Crystal; Space group; Functional; Compression modulus [GPa]; measured
LiCuMg5NiO8; Immm; r2SCAN+U; 167; -
Nb₅O₇; P4/mmm, tetragonal; r2SCAN; 229; -
MgMn₄Te₅; I4/mmm, tetragonal; r2SCAN+rVV10; 25; -
ordered MoOBr₀.₅Cl₂.₅; P2₁, monoclinic; r2SCAN+U+rVV10; 14; -
Ag₂Cu₃O₆; P1̄, triclinic; r2SCAN; 68; -
CoFeO3; R-3; r2SCAN; 226; -
In3Te4I; C2; r2SCAN+rVV10; 20; -
YPtGe; Imm2, orthorhombic; r2SCAN; 120; -
SnGe; P21/m; r2SCAN; 53; -
SmScFe₂Si₂; P4/nmm, tetragonal; r2SCAN; 90; -
Ir3Ge7; Im-3m; r2SCAN; 163; -
Mg5Be7As8; P21/m; r2SCAN+rVV10; 76; -
W₂₆S₅₃; Pm, monoclinic; r2SCAN+D4; 53; -
AgAlO₂; Pna2₁, orthorhombic; r2SCAN; 122; -
Mo2CrB6; R-3m; r2SCAN; 278; -
YMgPd; P6̄2m, hexagonal; r2SCAN; 76; -
CoAuO₂; R3̄m, rhombohedral; r2SCAN; 214; -
La11CoNiSb10Te; P1; r2SCAN; 59; -
NiGe₂O₆; P4₂/mnm, tetragonal; r2SCAN+U; 250; -
Ti₂VGa; Fm3̄m, cubic; r2SCAN; 123; -
LiCuZnIn₂Te₅; P1, triclinic; r2SCAN+rVV10; 40; -
Co₇Pt₂B; Cmcm, orthorhombic; r2SCAN; 204; -
ordered Rb₀.₅Li₀.₅CuCl₂; I222, orthorhombic; r2SCAN+rVV10; 17; -
Mo₂Re₂H₃; Pbam, orthorhombic; r2SCAN; 321; -
B₂O₃; Cc, monoclinic; r2SCAN; 190; B2O3 (amorphous): bulk modulus = 12.1 GPa (293 K)
Fe₂Co; P3̄m1, trigonal; r2SCAN; 198; -
Cr₃OsO₆F₂; P2, monoclinic; r2SCAN+rVV10; 210; -
Co₂C; Pnnm, orthorhombic; r2SCAN; 246; -
MnPd₂Zn; Pmma, orthorhombic; r2SCAN; 142; -
CuMgZnInSe₄; I4̄, tetragonal; r2SCAN+rVV10; 61; -
Y2Fe2O5F2; I41/amd; r2SCAN; 171; -
Ag₂CdGeTe₄; P4̄2₁m, tetragonal; r2SCAN+rVV10; 46; -